Computed values

With DFT-r2SCAN, we obtain for MgAg7Zn2Sb2 in Cmmm an absorption of a small sphere in water (400 to 700 nm) of 15 μm²/μm³ and an absorption of a small sphere in water (700 to 1350 nm) of 3.9 μm²/μm³.
With DFT-r2SCAN, we obtain for SrIr6SiSb3 in P-6m2 a colour CIELAB (L*) of 76, a colour CIELAB (a*) of 2, a colour CIELAB (b*) of -2 and a colour CIELAB (C*) of 3.
With r2SCAN+U, we obtain for EuMg<sub>3</sub>SiN<sub>4</sub> in No. 88 a Curie temperature of 18 K.
Calculations on K<sub>3</sub>LiZr<sub>3</sub>S<sub>8</sub> in No. 166 with DFT-r2SCAN yield an electron density of states mass of 2.1 m_e, an effective density of conduction states at 300 K of 7.8e+19 per cm³, a distance to the next conduction band of 0.00 eV, a hole mass of 1.3 m_e, a hole density of states mass of 3.3 m_e and an effective density of valence states at 300 K of 1.5e+20 per cm³.